DFT results

formula; system; theory; atomic spin population (Voronoi partitioning) [electrons]
Si; Cr(Si), charge -1, spin 3/2, about C3v symmetry, nucleus: Si with 4 Si at 2.36 Å, 3.84 Å from the atom with the most spin, mean of 6 alike; DD-PBE0 on HSE06 geometries; -0.004